We ran TASK on the hydrogen interstitial (H_i) in the vicinity of the Si(001)–SiO2 interface (structural model 2) (1.9 Å on the Si side of interface 2, coordinated by 2 Si at charge +1 and by 1 Si at charge -1) (remark: one site in one model; the same calculation in HSE06 missed its lab check) and found that its effective correlation energy U (charge 0) is 0.21 eV. We ran r2SCAN+rVV10 on the band of the Si-O stretch of OH bonded to Si (mixed with the motion of the slab's own bonds; the lower in wavenumber of 2 such; one mode per cell) at the reacting site before the step O-H* + Si(nPr)Cl3 → O-Si(nPr)Cl2* + HCl on amorphous SiO2 with 4.1 OH per nm² (1.5 nm² cell) (remark: not checked against measurements; one small patch, and a learned potential made the glass; less sure, as it couples to atoms that were held) and found that its infrared intensity (per cell, field normal to the surface) is 10 km/mol. When the reaction H2 → H* + H* (on the surface's metal atoms) on Ru(0001) with O adatoms occupying 25% of the hcp hollow sites in a (2×2) array (slab cell with a surface area of 1.01 nm²) is calculated with RPBE//r2SCAN+rVV10 (remark: r2SCAN+rVV10 missed its lab check on barriers), the activation barrier (from the adsorbed state) is 0.12 eV and the transition-state energy (relative to the separated reactants) is -0.13 eV. We ran PBEsol on r2SCAN geometries on Ca on Zn's site at the I1 stacking fault on (0001) in ZnO [P63mc] (charge 0) (remark: not checked against measurements) and found that its segregation energy (on the site nearest the fault plane, negative if bound) is -0.011 eV.